Simulation summary

At the DFT (LDA) level, Ca5Bi2O2 [P4/mmm] shows a C33 of 118.1 GPa, a C44 of 38.41 GPa, a maximum phonon frequency at Γ (simulation cell) of 446.7 cm^-1, a Voigt-Reuss-Hill Poisson ratio ν_VRH of 0.248, a longitudinal sound velocity vl (polycrystalline) of 4.685 km/s and a shear sound speed (polycrystalline) of 2.712 km/s.
According to DFT-PBEsol, Pt2NiAl4 intermetallic [R-3m, no. 166] has a C33 of 257.4 GPa, a C44 of 36.74 GPa, a Voigt-Reuss-Hill Poisson ratio ν_VRH of 0.391, a longitudinal sound velocity vl (polycrystalline) of 4.895 km/s, a shear sound speed (polycrystalline) of 2.073 km/s and a Debye characteristic temperature from elastic data of 284.7 K.